{"formula": "H-free amorphous silicon oxycarbide with 9 at.% C (Si42C10O64 model)", "case": "one N2 molecule, diffusion bottleneck of a single cell, in an Si10C1O9 ring, centered 2.35 Å from the closest atom of the guest-free glass, closest contact d(N–O) = 2.56 Å", "xc": "transition-state theory on r2SCAN+rVV10", "remark": "not checked against measurements; the glass is a bond-switching model; for the intact gas, which may also react with the glass; uncertain by an order of magnitude or more; a real film may be far more permeable", "decimal logarithm of the permeability P (mol m⁻¹ s⁻¹ Pa⁻¹) of that simulation cell in the dilute-gas limit at 25 °C": -26.3, "decimal logarithm of the permeability P (mol m⁻¹ s⁻¹ Pa⁻¹) of that simulation cell in the dilute-gas limit at 200 °C": -22.1, "decimal logarithm of the permeability P (mol m⁻¹ s⁻¹ Pa⁻¹) of that simulation cell in the dilute-gas limit at 400 °C": -19.9, "decimal logarithm of the permeability P (mol m⁻¹ s⁻¹ Pa⁻¹) of that simulation cell in the dilute-gas limit at 900 °C": -17.6}
{"formula": "OSG (SiCOH) with two methyl groups per three Si atoms (modeled as Si27C18O45H54)", "case": "one HCl molecule", "xc": "transition-state theory on rev-vdW-DF2 on r2SCAN+rVV10 geometries", "remark": "not checked against measurements; the glass is a bond-switching model; uncertain by an order of magnitude or more; a real film may be far more permeable; in some cells one of the path's saddles is unconfirmed, so the barrier may be too low, or a lower path may be missing, or the top is approximate, as no saddle converged, or what the saddle joins is unconfirmed", "log10 permeability in mol/(m s Pa) at 200 °C (dilute-gas limit, median of 5 cells)": -16.5, "log10 permeability in mol/(m s Pa) at 400 °C (dilute-gas limit, median of 5 cells)": -15.8}
{"formula": "a-C:H with 36 at.% H (modeled as C96H54)", "case": "one Ne atom, one amorphous cell, at the diffusion path's bottleneck, nearest atom 1.89 Å from its center in the gas-free matrix, minimum penetrant–matrix distance Ne–H 1.99 Å", "xc": "transition-state theory on r2SCAN+rVV10", "remark": "not checked against measurements; the glass is a bond-switching model; uncertain by an order of magnitude or more; a real film may be far more permeable", "decimal logarithm of the permeability P (mol m⁻¹ s⁻¹ Pa⁻¹) of that simulation cell in the dilute-gas limit at 25 °C": -20.4, "decimal logarithm of the permeability P (mol m⁻¹ s⁻¹ Pa⁻¹) of that simulation cell in the dilute-gas limit at 200 °C": -17.8, "decimal logarithm of the permeability P (mol m⁻¹ s⁻¹ Pa⁻¹) of that simulation cell in the dilute-gas limit at 400 °C": -16.5}
{"formula": "SiO2 in the amorphous state", "case": "one HCl molecule", "xc": "transition-state theory on r2SCAN on r2SCAN+rVV10 geometries", "remark": "not checked against measurements; a learned potential made the glass; uncertain by an order of magnitude or more; a real film may be far more permeable", "log10 permeability in mol/(m s Pa) at 200 °C (dilute-gas limit, median of 5 cells)": -31.8, "log10 permeability in mol/(m s Pa) at 400 °C (dilute-gas limit, median of 5 cells)": -26.8, "log10 permeability in mol/(m s Pa) at 900 °C (dilute-gas limit, median of 5 cells)": -21.7}
{"formula": "Ta2O5 in the amorphous state", "case": "one N2 molecule", "xc": "transition-state theory on PBE0-D3(BJ) on r2SCAN+rVV10 geometries", "remark": "not checked against measurements; a learned potential made the glass; uncertain by an order of magnitude or more; a real film may be far more permeable; in some cells a lower path may be missing, or what the saddle joins is unconfirmed, or the top is approximate, as no saddle converged", "log10 permeability in mol/(m s Pa) at 25 °C (dilute-gas limit, median of 5 cells)": -65.5, "log10 permeability in mol/(m s Pa) at 200 °C (dilute-gas limit, median of 5 cells)": -47.0, "log10 permeability in mol/(m s Pa) at 400 °C (dilute-gas limit, median of 5 cells)": -37.6}
{"formula": "a-SiCN:H with 39 at.% H (modeled as Si36N22C28H54)", "case": "one HCl molecule, at the migration bottleneck of one glass model, centred 0.97 Å from the nearest atom before gas insertion, tightest contact 1.86 Å from guest H to host H", "xc": "transition-state theory on r2SCAN+rVV10", "remark": "not checked against measurements; the glass is a bond-switching model; may hold only below about 10^4 Pa; for the intact gas, which may also react with the glass; the gas reacts beyond the saddle; one of the path's saddles is unconfirmed, so the barrier may be too low; the top is approximate, as no saddle converged; uncertain by an order of magnitude or more; a real film may be far more permeable", "decimal logarithm of the permeability P (mol m⁻¹ s⁻¹ Pa⁻¹) of that simulation cell in the dilute-gas limit at 25 °C": -27.1}
{"formula": "BPSG dielectric containing three boron and two phosphorus atoms per 14 silicon atoms (represented by Si28B6P4O75)", "case": "one H2O molecule", "xc": "transition-state theory on rev-vdW-DF2 on r2SCAN+rVV10 geometries", "remark": "not checked against measurements; the glass is a bond-switching model; uncertain by an order of magnitude or more; a real film may be far more permeable; in some cells a lower path may be missing", "log10 permeability in mol/(m s Pa) at 200 °C (dilute-gas limit, median of 5 cells)": -17.6, "log10 permeability in mol/(m s Pa) at 400 °C (dilute-gas limit, median of 5 cells)": -17.0, "log10 permeability in mol/(m s Pa) at 900 °C (dilute-gas limit, median of 5 cells)": -16.2}
{"formula": "fluorosilicate glass (SiOF) with 7% F (modelled as Si36F8O68)", "case": "one H2O molecule, at one cell's bottleneck, in a ring of 7 Si and 7 O atoms, centred 2.08 Å from the nearest atom of the undisturbed glass, closest contact H to O 2.17 Å", "xc": "transition-state theory on r2SCAN+rVV10", "remark": "not checked against measurements; the glass is a bond-switching model; one of the path's saddles is unconfirmed, so the barrier may be too low; uncertain by an order of magnitude or more; a real film may be far more permeable", "decimal logarithm of the permeability P (mol m⁻¹ s⁻¹ Pa⁻¹) of that simulation cell in the dilute-gas limit at 200 °C": -16.0, "decimal logarithm of the permeability P (mol m⁻¹ s⁻¹ Pa⁻¹) of that simulation cell in the dilute-gas limit at 400 °C": -15.7, "decimal logarithm of the permeability P (mol m⁻¹ s⁻¹ Pa⁻¹) of that simulation cell in the dilute-gas limit at 900 °C": -15.2}
{"formula": "amorphous SiBCN network in which 8% of the atoms are hydrogen (simulation cell Si28B24N54C8H10)", "case": "one CO2 molecule", "xc": "transition-state theory on r2SCAN+rVV10", "remark": "not checked against measurements; the glass is a bond-switching model; for the intact gas, which may also react with the glass; may be too low, as a cell with no path isn't counted; uncertain by an order of magnitude or more; a real film may be far more permeable; in some cells the gas reacts beyond the saddle", "log10 permeability in mol/(m s Pa) at 200 °C (dilute-gas limit, median of 3 cells)": -23.9, "log10 permeability in mol/(m s Pa) at 400 °C (dilute-gas limit, median of 3 cells)": -21.4}
{"formula": "a-Si:H (10% H, H12Si108 cell)", "case": "one Ar atom", "xc": "transition-state theory on r2SCAN+rVV10", "remark": "not checked against measurements; a learned potential made the glass; uncertain by an order of magnitude or more; a real film may be far more permeable", "log10 permeability in mol/(m s Pa) at 25 °C (dilute-gas limit, median of 5 cells)": -85.7, "log10 permeability in mol/(m s Pa) at 200 °C (dilute-gas limit, median of 5 cells)": -59.3, "log10 permeability in mol/(m s Pa) at 400 °C (dilute-gas limit, median of 5 cells)": -45.9}
{"formula": "amorphous SiOCN network in which 11% of the atoms are hydrogen (simulation cell Si40O40N18C10H14)", "case": "one Xe atom, at the bottleneck of one simulation cell, in a ring of 8 Si, 1 C, 2 N and 5 O atoms, centered 2.14 Å from the nearest atom of the unperturbed glass, shortest contact Xe–H 2.49 Å", "xc": "transition-state theory on r2SCAN+rVV10", "remark": "not checked against measurements; the glass is a bond-switching model; uncertain by an order of magnitude or more; a real film may be far more permeable", "decimal logarithm of the permeability P (mol m⁻¹ s⁻¹ Pa⁻¹) of that simulation cell in the dilute-gas limit at 200 °C": -30.8, "decimal logarithm of the permeability P (mol m⁻¹ s⁻¹ Pa⁻¹) of that simulation cell in the dilute-gas limit at 400 °C": -25.9}
{"formula": "amorphous hydrogenated silicon nitride (SiN:H) with 20 atomic percent hydrogen (simulation cell Si44N62H26)", "case": "one N2 molecule, single-cell bottleneck, ring: 7 Si + 7 N, centre to nearest atom of unperturbed glass: 1.82 Å, shortest contact: N–H 2.21 Å", "xc": "transition-state theory on r2SCAN+rVV10", "remark": "not checked against measurements; the glass is a bond-switching model; for the intact gas, which may also react with the glass; uncertain by an order of magnitude or more; a real film may be far more permeable", "decimal logarithm of the permeability P (mol m⁻¹ s⁻¹ Pa⁻¹) of that simulation cell in the dilute-gas limit at 25 °C": -65.2, "decimal logarithm of the permeability P (mol m⁻¹ s⁻¹ Pa⁻¹) of that simulation cell in the dilute-gas limit at 200 °C": -46.9, "decimal logarithm of the permeability P (mol m⁻¹ s⁻¹ Pa⁻¹) of that simulation cell in the dilute-gas limit at 400 °C": -37.5}
{"formula": "amorphous organosilica (SiCOH) with a quarter of its siloxane linkages replaced by Si-CH2-Si (represented by Si32C16O48H32)", "case": "one CH4 molecule, at the bottleneck of one cell, ring of 11 Si, 5 C and 6 O atoms, centered 1.43 Å from the nearest atom of the unperturbed glass, shortest contact H–H 1.79 Å", "xc": "transition-state theory on r2SCAN+rVV10", "remark": "not checked against measurements; the glass is a bond-switching model; uncertain by an order of magnitude or more; a real film may be far more permeable", "decimal logarithm of the permeability P (mol m⁻¹ s⁻¹ Pa⁻¹) of that simulation cell in the dilute-gas limit at 25 °C": -38.1, "decimal logarithm of the permeability P (mol m⁻¹ s⁻¹ Pa⁻¹) of that simulation cell in the dilute-gas limit at 200 °C": -29.5, "decimal logarithm of the permeability P (mol m⁻¹ s⁻¹ Pa⁻¹) of that simulation cell in the dilute-gas limit at 400 °C": -25.1}
{"formula": "GeS2 in the amorphous state", "case": "one He atom, one amorphous cell, at the diffusion path's bottleneck, nearest atom 2.71 Å from its center in the gas-free matrix, minimum penetrant–matrix distance He–S 2.75 Å", "xc": "transition-state theory on r2SCAN+rVV10", "remark": "not checked against measurements; a learned potential made the glass; uncertain by an order of magnitude or more; a real film may be far more permeable", "decimal logarithm of the permeability P (mol m⁻¹ s⁻¹ Pa⁻¹) of that simulation cell in the dilute-gas limit at 25 °C": -15.8, "decimal logarithm of the permeability P (mol m⁻¹ s⁻¹ Pa⁻¹) of that simulation cell in the dilute-gas limit at 200 °C": -14.7, "decimal logarithm of the permeability P (mol m⁻¹ s⁻¹ Pa⁻¹) of that simulation cell in the dilute-gas limit at 400 °C": -14.2}
{"formula": "Si40C44H60 model of a-SiC:H at 42 at% H", "case": "one HF molecule", "xc": "transition-state theory on rev-vdW-DF2 on r2SCAN+rVV10 geometries", "remark": "not checked against measurements; the glass is a bond-switching model; uncertain by an order of magnitude or more; a real film may be far more permeable", "log10 permeability in mol/(m s Pa) at 200 °C (dilute-gas limit, median of 5 cells)": -24.0, "log10 permeability in mol/(m s Pa) at 400 °C (dilute-gas limit, median of 5 cells)": -21.2}
{"formula": "OSG network (SiCOH) of composition Si22C22O33H66 with as many CH3 groups as silicon atoms", "case": "one Ar atom, one amorphous cell, at the diffusion path's bottleneck, nearest atom 2.17 Å from its center in the gas-free matrix, minimum penetrant–matrix distance Ar–H 2.64 Å", "xc": "transition-state theory on r2SCAN+rVV10", "remark": "not checked against measurements; the glass is a bond-switching model; uncertain by an order of magnitude or more; a real film may be far more permeable", "decimal logarithm of the permeability P (mol m⁻¹ s⁻¹ Pa⁻¹) of that simulation cell in the dilute-gas limit at 25 °C": -18.3, "decimal logarithm of the permeability P (mol m⁻¹ s⁻¹ Pa⁻¹) of that simulation cell in the dilute-gas limit at 200 °C": -16.6, "decimal logarithm of the permeability P (mol m⁻¹ s⁻¹ Pa⁻¹) of that simulation cell in the dilute-gas limit at 400 °C": -15.7}
{"formula": "HfSiO4 in the amorphous state", "case": "one triplet O2 molecule", "xc": "transition-state theory on r2SCAN on r2SCAN+rVV10 geometries", "remark": "not checked against measurements; a learned potential made the glass; the search can miss sites where the gas takes an electron or reacts; uncertain by an order of magnitude or more; a real film may be far more permeable; in some cells the energy may include a settling of the glass", "log10 permeability in mol/(m s Pa) at 25 °C (dilute-gas limit, median of 5 cells)": -43.2, "log10 permeability in mol/(m s Pa) at 200 °C (dilute-gas limit, median of 5 cells)": -32.9, "log10 permeability in mol/(m s Pa) at 400 °C (dilute-gas limit, median of 5 cells)": -27.7, "log10 permeability in mol/(m s Pa) at 900 °C (dilute-gas limit, median of 5 cells)": -22.3}
{"formula": "Si4O5N2 in the amorphous state", "case": "one HF molecule", "xc": "transition-state theory on PBE0-D3(BJ) on r2SCAN+rVV10 geometries", "remark": "not checked against measurements; a learned potential made the glass; may hold only below about 10^3 Pa; for the intact gas, which may also react with the glass; uncertain by an order of magnitude or more; a real film may be far more permeable; in some cells the gas reacts beyond the saddle, or one of the path's saddles is unconfirmed, so the barrier may be too low, or the top is approximate, as no saddle converged", "log10 permeability in mol/(m s Pa) at 25 °C (dilute-gas limit, median of 5 cells)": -26.1}
{"formula": "TiO2 in the amorphous state", "case": "one Ne atom", "xc": "transition-state theory on rev-vdW-DF2 on r2SCAN+rVV10 geometries", "remark": "not checked against measurements; a learned potential made the glass; uncertain by an order of magnitude or more; a real film may be far more permeable; in some cells the barrier is only a lower bound for its path, or the top is approximate, as no saddle converged", "log10 permeability in mol/(m s Pa) at 25 °C (dilute-gas limit, median of 5 cells)": -50.2, "log10 permeability in mol/(m s Pa) at 200 °C (dilute-gas limit, median of 5 cells)": -36.7, "log10 permeability in mol/(m s Pa) at 400 °C (dilute-gas limit, median of 5 cells)": -29.9}
{"formula": "phosphorus-doped oxide (PSG) with 1 P per 8 Si (Si32P4O74 cell)", "case": "one HF molecule, diffusion bottleneck of a single cell, in an Si8P1O9 ring, centered 2.24 Å from the closest atom of the guest-free glass, closest contact d(H–O) = 1.51 Å", "xc": "transition-state theory on r2SCAN+rVV10", "remark": "not checked against measurements; the glass is a bond-switching model; may hold only below about 10^-1 Pa; uncertain by an order of magnitude or more; a real film may be far more permeable", "decimal logarithm of the permeability P (mol m⁻¹ s⁻¹ Pa⁻¹) of that simulation cell in the dilute-gas limit at 25 °C": -16.2}
{"formula": "amorphous SiO2 containing one OH for every six silicon atoms (simulated as Si36O75H6)", "case": "one Kr atom", "xc": "transition-state theory on r2SCAN on r2SCAN+rVV10 geometries", "remark": "not checked against measurements; the glass is a bond-switching model; uncertain by an order of magnitude or more; a real film may be far more permeable", "log10 permeability in mol/(m s Pa) at 200 °C (dilute-gas limit, median of 5 cells)": -31.9, "log10 permeability in mol/(m s Pa) at 400 °C (dilute-gas limit, median of 5 cells)": -26.7}